- La2Ni2Sn in P2/m: vdW-DF-cx average DOS within approximately ±0.4 eV of the Fermi level 0.802 states/eV per atom
- FeCoSi in Pnma, Al atom occupying a Si lattice site, 1/8 substitution: PBEsol average DOS within approximately ±0.4 eV of the Fermi level 1.061 states/eV per atom, electron spin polarization in an energy window around E_F -31.80 %, total spin magnetic moment of the cell 16.67 μ_B, maximum site-projected spin moment 1.961 μ_B
- SrCuO2 in Cmcm, F substituting for O (3-fold site), 1 in 16: r2SCAN average DOS within approximately ±0.4 eV of the Fermi level 0.216 states/eV per atom
- V4AlS8 in F-43m, O atom occupying a S lattice site (3-fold site), x_O = 3.12%: r2SCAN average DOS within approximately ±0.4 eV of the Fermi level 0.308 states/eV per atom, electron spin polarization in an energy window around E_F 89.94 %, total spin magnetic moment of the cell 28 μ_B, maximum site-projected spin moment 1.694 μ_B
- CaSn2Sb in P4/mmm, neutral Sb-on-Sn antisite, 32-atom cell: r2SCAN average DOS within approximately ±0.4 eV of the Fermi level 0.467 states/eV per atom
- Ta2W5MoN8 in P1: r2SCAN average DOS within approximately ±0.4 eV of the Fermi level 0.436 states/eV per atom
- NiAs-type AlP in P63/mmc, Bi atom occupying an Al lattice site, 1/24 substitution: rMS-RPBEl average DOS within approximately ±0.4 eV of the Fermi level 0.147 states/eV per atom
- CrB-type TaB, Hf atom occupying a Ta lattice site, 1/14 substitution: optB86b-vdW average DOS within approximately ±0.4 eV of the Fermi level 0.195 states/eV per atom
- CsCl-type RuSi: BEEF-vdW average DOS within approximately ±0.4 eV of the Fermi level 0.165 states/eV per atom
- A15 Nb3Ir, Ga atom occupying an Ir lattice site, 1/8 substitution: PBEsol average DOS within approximately ±0.4 eV of the Fermi level 0.792 states/eV per atom
- La3Ga3Al8 in Immm: LDA average DOS within approximately ±0.4 eV of the Fermi level 0.329 states/eV per atom
- Ba3Mn2CoO9 in R3m, neutral Ba vacancy (site 1 of 3), 30-atom cell: GAM average DOS within approximately ±0.4 eV of the Fermi level 0.472 states/eV per atom, electron spin polarization in an energy window around E_F -57.04 %, total spin magnetic moment of the cell 3.977 μ_B, maximum site-projected spin moment 2.874 μ_B
- Ti5NbAl6 in Immm, Zn atom occupying an Al lattice site (next to 4 Al, 2 Nb and 6 Ti), 1/18 substitution: HISS average DOS within approximately ±0.4 eV of the Fermi level 0.467 states/eV per atom
- Sc5BiTe4 in C2/m: HSE06 average DOS within approximately ±0.4 eV of the Fermi level 0.548 states/eV per atom
- LaYNiCu in Amm2, neutral Y vacancy, cell size N_atoms = 24: HISS average DOS within approximately ±0.4 eV of the Fermi level 0.622 states/eV per atom
- Sr2Ti2AsSbOF2 in I4mm: HSEsol average DOS within approximately ±0.4 eV of the Fermi level 0.244 states/eV per atom
- Li4PtO4 in I4/m: PBEsol (remark: doubtful: a missing or small moment may come from starting with too little spin, or none) average DOS within approximately ±0.4 eV of the Fermi level 0.659 states/eV per atom
- Y6As3TeS2 in C2/m, neutral As vacancy (site 2 of 2), cell size N_atoms = 36: SOGGA average DOS within approximately ±0.4 eV of the Fermi level 0.379 states/eV per atom
- IrRhIn2 in P4/mmm: TM average DOS within approximately ±0.4 eV of the Fermi level 0.439 states/eV per atom
- Ta3NbV2C6 in P4mm, neutral vanadium vacancy (site 2 of 2), cell size N_atoms = 48: SCAN+rVV10 average DOS within approximately ±0.4 eV of the Fermi level 0.362 states/eV per atom
- Ti4Co7Ge6 in Im-3m, neutral Co vacancy (4-fold site), cell size N_atoms = 34: LDA (remark: doubtful: the average over energy may be far from the value at the Fermi level itself, and can even change the other way) average DOS within approximately ±0.4 eV of the Fermi level 0.711 states/eV per atom
- InCu3O2 in Ibam, neutral Cu vacancy (site 1 of 2), cell size N_atoms = 36: HSE06 average DOS within approximately ±0.4 eV of the Fermi level 0.097 states/eV per atom
- ScV4Al8 in I4/mmm, Si atom occupying an Al lattice site (10-fold site), 1/16 substitution: PBEsol (remark: doubtful: it relaxed to a cell whose proportions differ from the given one's by over 8%) average DOS within approximately ±0.4 eV of the Fermi level 0.680 states/eV per atom
- Y2PtCu4Ga3 in P-4m2, neutral Ga-on-Y antisite defect, cell size N_atoms = 30: optB88-vdW average DOS within approximately ±0.4 eV of the Fermi level 0.483 states/eV per atom